First-principles data

1. Sn2ZrHfSe8 (P-3m1), As(Se) (site 2 of 4), 1 in 24: r2SCAN+D3(BJ) (remark: doubtful: the moment doesn't fit the electron count, so bands are partly filled on this k-mesh) net spin moment of the cell 0.758 μB, largest spin moment on one atom 0.142 μB